Computed values

| compound | case | functional | remark | ¹⁷O quadrupolar coupling constant C_Q [MHz] |
|---|---|---|---|---|
| a-InGaZnO₄ model prepared by cooling at 3 K/ps | O atom (bonded to 2 In and 2 Zn; 3.82 Å from the defect) at interstitial H (charge +1; as a hydroxyl; nearest metals Zn at 2.3 Å, Ga at 2.4 Å, Zn at 2.4 Å, In at 2.6 Å and Zn at 2.7 Å) | LAK on r²SCAN geometries | such values missed their lab check; a learned potential made the glass | 2.22 |